crystal, case, theory, remark, result
thermal ALD of WSi₂ on Si-terminated tetragonal WSi₂(112) using W(CH₃)₆ and then SiH₃N(CH₃)₂, "doses: 10 Pa for 2 s then 100 Pa for 10 s, with 5 s purges", a mean-field microkinetic model on RPBE//rev-vdW-DF2 (worse than guessing on published processes), "this model missed its lab check; growth from the precursor alone may be false; the model has no sink for the precursor's carbon, so any that stays limits growth; saturation is unsure, as dense layers rebuild the surface; no growth of WSi2, with solid C favoured; that may be false, as this functional puts deposition too far uphill; not yet steady", "net GPC (Si, 400 °C) 0.0076 atoms/nm²; net GPC (W, 400 °C) 0.00 atoms/nm²"
"thermal ALD of TiSi2 on Si-terminated C54-TiSi2(111) from Ti(CH3CH(CH3)O)4, then Si2Cl6, then H2", "doses: 10 Pa for 2 s then 100 Pa for 10 s then 100 Pa for 10 s, with 5 s purges", a mean-field microkinetic model on r2SCAN+rVV10//rev-vdW-DF2 (worse than guessing on published processes), "this model missed its lab check; the model has no sink for the precursor's carbon, so any that stays limits growth; saturation is unsure, as dense layers rebuild the surface; no growth of TiSi2, with solid SiC favoured; that may be false, as this functional puts deposition too far uphill", "net GPC (Si, 100 °C) 0.00 atoms/nm²; net GPC (Ti, 100 °C) 0.00 atoms/nm²"
"thermal ALD of TaSi2 on Si-terminated TaSi2(10-12) from Ta((CH3)3CN)(N(CH3)2)3, then Si2Cl6, then H2", "doses: 10 Pa for 2 s then 100 Pa for 10 s then 100 Pa for 10 s, with 5 s purges", a mean-field microkinetic model on optB88-vdW//rev-vdW-DF2 (worse than guessing on published processes), "this model missed its lab check; growth from the precursor alone may be false; the model has no sink for the precursor's carbon, so any that stays limits growth; some by-products' volatility is assumed; saturation is unsure, as dense layers rebuild the surface; no growth of TaSi2, with solid Si3N4 favoured; that may be false, as this functional puts deposition too far uphill; the precursor alone deposits more if its residues can form a compound; not yet steady", "net GPC (Si, 300 °C) 0.00 atoms/nm²; net GPC (Ta, 300 °C) 0.00 atoms/nm²"